Computed values

With HISS, we obtain for H interstitial in an amorphous In-Mg mixed oxide (In:Mg = 5:1 by moles of metal) (145-atom sample no. 5, Fermi level at the conduction band minimum, against ½H2) (remark: a learned potential made the glass; not checked against measurements) a formation energy at the most stable site (charge +1) of -1.29 eV, a formation energy at the most stable site (charge -1, counting only the hydride at -1) of 0.60 eV and a formation energy at the most stable site (charge -1, as a hydroxyl beside two trapped electrons) of 0.29 eV.